Computed values

IrSe2 [Pa-3] by PBEsol → bulk modulus 153 GPa